Calculated properties

When LaNiO6Br [P312, trigonal] (in the LaNiO6I lattice) is calculated with LDA+U, the net spin moment is 0.22 Bohr magnetons per atom.
When Ta2WMo6 [C2/m, monoclinic] is calculated with r2SCAN+SOC, the computed band gap E_g is 0.00 eV.
When Zr4VN5 [R-3m, rhombohedral] is calculated with PET-OMAD-S (machine-learned potential) (remark: without LO-TO splitting), the highest optical phonon frequency at Γ is 576 cm^-1.
We ran HISS on FeCo4Pd [P6/mmm, hexagonal] and found that its net spin moment is 1.82 Bohr magnetons per atom.
When Sc2In3Ga2N7 [I4mm, tetragonal] is calculated with PET-OMat-S (machine-learned potential), the E_f is -0.40 eV atom⁻¹.
We ran DFT (PBEsol) on CaRhO [P4_2/mmc, tetragonal] and found that its atomic volume is 15.3 Å3/atom.
We ran r2SCAN+rVV10 on ordered Sn0.375Ge0.625Se [Cm, monoclinic] (Cm-type order, 25% pairs of dissimilar atoms) and found that its E_f is -0.30 eV atom⁻¹.
We ran DFT (r2SCAN) on CaSn2Te3 [P-3m1, trigonal] (biaxially strained by +2% in the (0001) plane) and found that its electron band mass is 0.19 m_e.
When Co5Ni2Ge4 [P3m1, trigonal] is calculated with MACE-MPA-0 (machine-learned potential), the polycrystalline shear modulus in the Voigt-Reuss-Hill approximation is 57.51 GPa, the E_VRH is 154.4 GPa, the elastic tensor component C11 is 264.7 GPa, the elastic tensor component C12 is 161.6 GPa, the elastic tensor component C13 is 91.49 GPa and the elastic tensor component C33 is 259.4 GPa.
When CaMgAu4 [F-43m] is calculated with SevenNet-0 (machine-learned potential), the bulk modulus B_0 is 89 GPa.
When SiGeS4 [I-4] (-3% biaxial strain in the (100) plane) is calculated with DFT (PBEsol), the atomic volume is 21.5 Å3/atom.
When rutile-type ZrO2 [P42/mnm] is calculated with DFT (r2SCAN), the E_f is -3.74 eV atom⁻¹. As measured, ZrO2 (baddeleyite, P21/c) has a formation enthalpy of -258.2 kcal/mol.
We ran optB88-vdW on Nb3Ru4Al [R-3m, rhombohedral] (in the Nb3Ru4In lattice) (remark: doubtful: the average over energy may be far from the value at the Fermi level itself, and can even change the other way) and found that its electronic density of states near the Fermi level (within about 0.2 eV) is 1.027 states/eV per atom.
We ran DFT (PBEsol) on Cu2Co2TeO6 [C2/m, monoclinic] and found that its net spin moment is 0.55 Bohr magnetons per atom.
We ran DFT (r2SCAN) on Gd2SbO2 [I4/mmm, tetragonal] (in the Sc2SbO2 lattice) and found that its electronic density of states near the Fermi level (within about 0.2 eV) is 0.123 states/eV per atom, its spin polarization near the Fermi level is 0.29 % and its maximum atom-resolved spin moment is 6.740 μ_B.
When LaBiGeN2O2 [P3m1, trigonal] (in the LaLuGeN2O2 lattice) is calculated with hybrid DFT (HSE06), the computed band gap E_g is 1.69 eV.